Crystal	Space group	Theory	Result
C10H7ClN4	P-1, triclinic	r2SCAN+rVV10	hole mass 25° off [111] 7.6 m_0; hole mass 29° off [1−1−1] 12 m_0; hole mass 5° off [11−1] 19 m_0
Na8Bi2Te	Immm, orthorhombic	r2SCAN+rVV10	a-axis hole effective mass 0.22 m_0; hole effective mass along the b axis 1.4 m_0; c-axis hole effective mass 7.0 m_0
In2Te2S	I41md	r2SCAN+rVV10	basal-plane hole effective mass 0.30 m_0; c-axis hole effective mass 5.5 m_0
RbY(SeO3)Cl2	P-1, triclinic	r²SCAN	hole band mass in a direction inclined at 10° to [001] 5.9 m_0; hole effective mass m_h* at 6° from the (100) normal 7.6 m_0; m_h* (2° from b) 12 m_0
K2TcBr2Cl4	C2/m	r2SCAN+rVV10	hole effective mass along the b axis 1.7 m_0; c-axis hole effective mass 1.9 m_0; hole effective mass perpendicular to the bc plane 27 m_0
Ba(BF4)2	C2/m, monoclinic	r²SCAN	hole effective mass along the b axis 8.9 m_0; hole effective mass m_h* at 5° from [100] 18 m_0
TiWO4	P2/m	r2SCAN+U	hole effective mass m_h* at 15° from [100] 1.3 m_0; m_h* (15° from c*) 2.3 m_0; hole effective mass along the b axis 2.9 m_0
YAgTeSe	P2_1, monoclinic	r2SCAN+rVV10	hole effective mass along the b axis 0.32 m_0; hole effective mass m_h* at 10° from the (100) normal 0.46 m_0; hole band mass in a direction inclined at 10° to [001] 0.67 m_0
NaTcBr5	C2/c, monoclinic	r2SCAN+rVV10	hole effective mass along [10−1] 0.91 m_0; hole effective mass along the b axis 1.2 m_0; hole mass 8° off [101] 8.1 m_0
Ba5Fe3F19	I4/m, tetragonal	r2SCAN+U	c-axis hole effective mass 9.9 m_0
GaAsO3	Cm, monoclinic	r²SCAN	hole mass 18° off [101] 1.5 m_0; hole effective mass along the b axis 1.5 m_0; hole mass 5° off [10−1] 3.4 m_0
K3La2PrO6	C2/m, monoclinic	r²SCAN	hole effective mass m_h* at 3° from [100] 2.6 m_0; hole effective mass along the b axis 2.8 m_0; m_h* (3° from c*) 16 m_0
PrSF	P4/nmm, tetragonal	r²SCAN	basal-plane hole effective mass 0.48 m_0; c-axis hole effective mass 4.9 m_0
Sr4SiP4	P4_2/nmc, tetragonal	r2SCAN+rVV10	basal-plane hole effective mass 0.91 m_0; c-axis hole effective mass 4.6 m_0
Pr2(HPO3)3·H2O	P21/c	r²SCAN	hole effective mass m_h* at 8° from [100] 19 m_0; hole effective mass along the b axis 20 m_0
petedunnite (CaZnSi2O6)	C2/c, monoclinic	r²SCAN	hole effective mass m_h* at 6° from [100] 2.9 m_0; hole effective mass along the b axis 2.9 m_0; m_h* (6° from c*) 6.9 m_0